Simulation summary

Compound, Space group, Case, Method, Remark, Result
gaseous SnO, -, name: tin monoxide, binary-encounter-Bethe (BEB) theory on Hartree-Fock orbitals with an ωB97M-V threshold, not checked against measurements; its ionization threshold is unsure, total electron-impact ionization cross section Q_ion(70 eV) 5.71 Å²; total electron-impact ionization cross section Q_ion(100 eV) 5.46 Å²; total electron-impact ionization cross section Q_ion(200 eV) 4.25 Å²; total electron-impact ionization cross section Q_ion(500 eV) 2.47 Å²; total electron-impact ionization cross section Q_ion(1000 eV) 1.49 Å²
Cl solute at the Σ7(321)[-111] STGB of fcc Ir, -, areal solute density 1/0.83 nm⁻², RPBE, only its sign in r2SCAN was checked against measurements, "solute-induced change in the work of separation per solute atom in the Rice-Wang model, lowest-energy site on either fracture surface (negative = embrittling) -4.60 eV"
Si(001) with an overlayer of SiO2 (model 2), -, "Si dangling bond (backed by three Si, a centre of the Pb family) (charge 0; spin moment 1 μB; 1.1 Å into the Si from the interface; nearest its centre are Si at 0.0 Å, Si at 2.3 Å and Si at 2.4 Å) in a stack", PBEsol on HSE06 geometries, atoms' shifts narrowly missed their lab check; one small model of the interface, "defect-induced Si 2p BE shift in the initial-state approximation (one atom, 0.0 Å from the defect center) 0.22 eV; defect-induced Si 2p BE shift in the initial-state approximation (one atom, 2.3 Å from the defect center) 0.06 eV; mean defect-induced chemical shift of the silicon 2p binding energy (initial state, 2 atoms at 2.4 Å from the defect centre) 0.03 eV; defect-induced O 1s BE shift in the initial-state approximation (one atom, 3.3 Å from the defect center) 0.01 eV; defect-induced O 1s BE shift in the initial-state approximation (one atom, 3.4 Å from the defect center) 0.00 eV; defect-induced O 1s BE shift in the initial-state approximation (one atom, 3.5 Å from the defect center) -0.01 eV"
interstitial H near the interface of amorphous HfO2 on amorphous Al2O3, -, "1.4 Å into the amorphous Al2O3 from interface 2, bonded to 1 O at charge +1, bonded to 2 Hf at charge -1, Fermi level at the VBM of amorphous HfO2, against H2 molecules", HISS, "one site in one model; the H stays a proton, with its electrons on the stack's own atoms; not checked against measurements", defect formation energy E_f for q = 0 1.84 eV
"trimethylsilylated α-cristobalite SiO2(101) (2.4 OSiMe3/nm², 2.4 OH/nm²)", -, "surface C atom (bonded to 3 H, and to C of the adsorbate; 1.2 Å below the adsorbate-free surface's top heavy atom) beside reacted CF3COOH (turned into C3H4F3O2 (with CH3 from the slab, on Si)), surface coverage 0.61 nm⁻²", PBEsol ΔSCF on r2SCAN+rVV10 geometries, "its lab check passed, but had no case like this; one of several forms of this termination; other products may be lower", "C 1s core-level binding energy (CLBE, from the surface's pre-adsorption vacuum level, aligned to one measured peak) 289.57 eV"
low-density a-InGaZnO4 model with ρ = 4.75 g·cm⁻³, -, "O atom (bonded to 1 In, 1 Ga and 1 Zn; 3.10 Å from the defect) at an O vacancy holding one H (charge -1; as H on metal; the missing O was bonded to 1 In, 1 Ga and 1 Zn; nearest metals In at 1.7 Å, Zn at 1.8 Å, Ga at 2.3 Å, In at 3.7 Å and In at 4.2 Å)", r2SCAN, "not checked against measurements; a learned potential made the glass; metals trap two of the electrons, and in HSE06 such forms are almost never as stable as charge +1; without the cell's charged background, about 0.2 eV higher per unit of positive charge; with the core hole its sign may differ", initial-state contribution to the O 1s binding energy shift from the average over O atoms in the defect-free film -0.46 eV; change in the atom's initial-state O 1s binding energy on introducing the defect 0.07 eV
amorphous ternary oxide containing indium and gallium in a mole ratio of 1 to 1, -, "Ga atom (neighbours O at 1.82, 1.84, 1.90 and 1.91 Å; nearest metal In at 3.17 Å; 2.36 Å from the defect) at interstitial H (charge +1; as a hydroxyl; nearest metals Ga at 2.4 Å, In at 2.7 Å, Ga at 3.0 Å, Ga at 3.0 Å and In at 3.1 Å)", r2SCAN ΔSCF, "not checked against measurements; a learned potential made the glass; without the cell's charged background, about 0.2 eV higher per unit of positive charge", XPS chemical shift ΔEb of the Ga 2p level relative to its mean in the defect-free film 0.58 eV
RuO adsorbed on Ru(0001), -, -, optB88-vdW//rev-vdW-DF2, the same calculation in rev-vdW-DF2 missed its lab check, "ΔEf (vs. Ru(s), H2O(g), H2(g)) 1.08 eV"
adsorbate-free Si(001)-(2×1), -, "reaction Ge2H6(g) → Ge2H5* + H* (dissociative adsorption) at neighbouring atoms of two dimers in one row (bare Si and bare Si), cell cross-section 2.36 nm² parallel to the surface", RPBE//r2SCAN+rVV10, not checked against measurements, adsorption energy of the reactant before it reacts (negative values mean binding) 0.07 eV; E_rxn (product vs. separated reactants) -1.61 eV
gas-phase reaction [Zr(nPr)4]2 → 2 Zr(nPr)4, -, -, r2SCAN-D4//PBE0-D3(BJ), not checked against measurements, ΔH_diss(298 K) 53.9 kJ/mol
diamond-cubic Ge, Fd-3m, "N on Ge's site next to interstitial H, in its lowest form at each charge", HSE06, "unreliable, as a carrier is only weakly bound; a charge isn't stable at this strain", "change in defect formation energy at +1.5% volumetric strain under hydrostatic deformation, charge state -1, Fermi level at the VBM 32 meV; E_f(ε) − E_f(0) for charge state q = -1 with EF at the VBM, biaxial strain ε = +2% in the (001) plane, most favorable orientation -164 meV; change in defect formation energy at -1% strain under uniaxial stress along [110] for charge state -1, most favorable orientation, Fermi level at the VBM -136 meV; change in defect formation energy at +1% strain under uniaxial stress along [110] for charge state -1, most favorable orientation, Fermi level at the VBM -75 meV"
vanadium disilicide (VSi2), P6222, "randomly placed V atoms on Si sites, 5.8 defects per 100 lattice sites, i.e. 9% of the Si sublattice", PBEsol, -, d_min(V–V) 2.44 angstrom; smallest separation between any vanadium atom and its nearest silicon neighbour 2.45 angstrom; d_min(Si–Si) 2.43 angstrom